Ge in No. 194, hexagonal-diamond structure, in tension along [10-10], other stresses relaxed
functional: HSE06 on r²SCAN geometries
remark: on a coarse k-mesh that may miss the band edges
bandgap at the r2SCAN peak stress: 0.00 eV

hydrogen-covered germanium (001) 2×1 surface, reaction Si2H6(g) + H* → SiH3* + SiH4(g) (exchange with a surface group; the molecule's Si atom gives one of its own H atoms to the leaving group, and takes the surface's) at a surface Sn atom next to Ge, 2.56 nm² cell
functional: r²SCAN+rVV10
bond distance of the new Si-Sn bond in the product state: 2.58 Å
bond distance of the new Si-H bond in the product state: 1.49 Å

the gas-phase silylation MoH2(EtCp)2 + SiH4 → MoH2(EtCp)(SiH3) + EtCpH, EtCpH: 1-ethylcyclopentadiene
functional: PW6B95-D3(BJ)//ωB97X-D3(BJ)
remark: not checked against measurements; an atom bridges the metal and another atom in the product
enthalpy change from reactants to products at 298 K: 267.0 kJ mol⁻¹

amorphous In-Ga-Zn oxide (In:Ga:Zn = 5:1:6), O atom (bonded to 2 In and 2 Zn; 2.57 Å from the defect) at interstitial H (charge +1; as a hydroxyl; nearest metals In at 2.6 Å, In at 2.6 Å, Zn at 2.7 Å, Zn at 2.7 Å and In at 3.0 Å)
functional: HSE06 on r²SCAN geometries
remark: such values missed their lab check; a learned potential made the glass
¹⁷O NMR quadrupolar coupling parameter C_Q: 4.48 MHz

a bilayer of GaSe-type GaInS2 (S-Ga-In-S from the bottom) on GaSe midway between AbbA BaaB and AbbA CbbC stacking, sites lettered from the bottom, anions in capitals, strained to a common lattice
functional: rev-vdW-DF2
remark: not checked against measurements
change in electrostatic potential from the bottom vacuum to the top vacuum: -336.3 mV

non-crystalline In$_2$O$_3$, In atom (bonded to 6 O; 2.85 Å from the defect) at interstitial H (charge +1; as a hydroxyl; nearest metals In at 2.5 Å, In at 2.6 Å, In at 2.7 Å, In at 2.8 Å and In at 2.9 Å)
functional: HSE06 on r²SCAN geometries
remark: such values missed their lab check, which had only other elements; a learned potential made the glass
QCC C_Q for In-115: -235 MHz

dissociative electron capture by gaseous HfCl$_4$(PH$_3$) to give HfCl$_3$(PH$_3$) + Cl⁻
functional: CCSD(T)//ωB97X-D3(BJ)
remark: not checked against measurements
thermodynamic threshold (T = 0 K): 1.57 eV

SiO$_2$/GaN stack with interfaces on the polar GaN faces, Si atom (bonded to 4 O at 1.58 to 1.69 Å; 2.3 Å from the defect's centre; 2.4 Å into the amorphous SiO2 from the interface at the N face (000-1) of GaN) at interstitial H (charge +1; 3.4 Å into the amorphous SiO2 from the interface at the N face (000-1) of GaN) in a stack
functional: PBEsol ΔSCF on HSE06 geometries
remark: atoms' shifts narrowly missed their lab check; one small model of the interface; the frozen core made Si's shifts 12% too large in test molecules
Si 2p CLS vs. the same atom with the defect absent: 1.57 eV
Si 2p core-level shift in the initial-state approximation, with respect to the same atom in the absence of the defect: 1.57 eV
Si 2p ΔBE, final-state part (with defect minus without, same atom): 0.00 eV

amorphous indium zinc oxide with an atomic In:Zn ratio of 1:5, In atom (bonded to 5 O and 1 H; to 5 O without the defect; 1.88 Å from the defect) at interstitial H (charge -1; as H on metal; nearest metals Zn at 1.6 Å, In at 1.9 Å, Zn at 2.2 Å, Zn at 3.1 Å and In at 3.2 Å)
functional: r²SCAN
remark: such values missed their lab check, which had only other elements; a learned potential made the glass; usually not the lowest form at this charge; includes a lasting rearrangement of the glass
QCC C_Q for In-115: 153 MHz
asymmetry parameter of the nuclear quadrupole interaction: 0.64

six-coordinate site of α-AlF$_3$(01$\bar{1}$2), reaction Al(CH3COO)2* + F* + CH3COOH(g) → Al(CH3COO)3* + HF(g) at a top Al atom (originally bonded to 6 F), 1.92 nm² cell
functional: rev-vdW-DF2//r²SCAN+rVV10
remark: not checked against measurements; a state may be metastable
reaction energy for uptake of the ligand: 0.25 eV

the reaction CHCHCHCCH* → CHCCH* + C2H2* on Co/Si-terminated CoSi2(110)
functional: harmonic transition-state theory on rev-vdW-DF2
remark: this method missed its lab check on barriers
log₁₀ of the forward rate constant k$_f$ (s⁻¹) at 200 °C: -4.5
log₁₀ of the forward rate constant k$_f$ (s⁻¹) at 300 °C: -1.5
log₁₀ of the forward rate constant k$_f$ (s⁻¹) at 400 °C: 0.7
log10 of the reverse rate coefficient in s⁻¹ per surface site at 300 °C, for unit coverages of the reacting species: 4.4

monoclinic HfO$_2$, Cu interstitial neighboring S replacing O, charge +2, spin 1/2, on the O site with 3 Hf at a mean 2.08 Å, about C1 symmetry, nucleus: Hf with 7 O at 2.04 to 2.20 Å, 3.0 Å from the atom with the most spin
functional: HSE
site spin magnetisation (Voronoi-cell integration): -0.002 electrons
d contribution to the site's PAW-sphere spin magnetisation: -0.002 electrons

adsorbate-free Ir(111), band of the Ir-C stretch of CH3 bonded to Ir (one mode per cell) at the reacting site after the step Pt(MeCp)Me3 → Pt(MeCp)Me2* + Me*, 1.0 nm² cell
functional: GGA-PBEsol
remark: not checked against measurements; other bonds also changed, which the equation doesn't show; the product may have lower forms
IR intensity per cell with the field normal to the surface: 0.0 km/mol

elementary step Al(CH$_3$)$_3$* → Al(CH$_3$)$_2$* + CH$_3$* on Mo(321) in the presence of 7.2 preadsorbed CH$_3$ per nm², 1.11 nm² cell
functional: harmonic transition-state theory on optB88-vdW//rev-vdW-DF2
remark: the same calculation in rev-vdW-DF2 missed its lab check on clean surfaces' barriers; the saddle has no imaginary mode on a rigid slab; the layer rearranges into a higher form than its reference, and a lower one may exist; the search may have missed a lower arrangement of the layer; may be too fast, as any rise to the separated fragments isn't counted
log10(reaction probability per collision from the gas) at 300 °C, site blocking by the layer ignored: -10.1

4H-SiC (P63mc) with V on 1.56% of the Si sites (7.6×10²⁰ cm⁻³), periodic array of neutral dopants, site beside 4 C (quasi-cubic), at the undoped r2SCAN lattice, site symmetry m, no spin-orbit coupling
functional: HSE06 on r²SCAN geometries
remark: not checked against measurements; another form is close in energy, and other methods may prefer it
theoretical second-lowest majority-spin impurity band in the forbidden gap, mean energy relative to the valence band edge: 2.81 eV
theoretical bottom of the second-lowest majority-spin impurity band in the gap above the valence band edge: 2.76 eV
theoretical upper edge of the second-lowest majority-channel impurity band within the gap, above the valence-band edge: 2.84 eV
electron occupancy of the next-to-lowest majority-spin impurity band in the gap: 0.0 %
V-projected weight of the second-lowest majority-spin impurity band within the bandgap: 83 %
weight of the second-lowest majority-spin in-gap impurity band on the atoms neighboring V: 2 %

bond-breaking step that turns adsorbed Hf(NH2)F4 into adsorbed Hf(NH)F4 plus hydrogen adatom on Hf/N-terminated HfN(100)
functional: harmonic transition-state theory on RPBE//rev-vdW-DF2
log₁₀ of the forward rate constant k$_f$ (s⁻¹) at 200 °C: -0.6
log₁₀ of the forward rate constant k$_f$ (s⁻¹) at 300 °C: 1.7
log₁₀ of the forward rate constant k$_f$ (s⁻¹) at 400 °C: 3.3
log10 of the reverse rate coefficient in s⁻¹ per surface site at 300 °C, for unit coverages of the reacting species: -3.5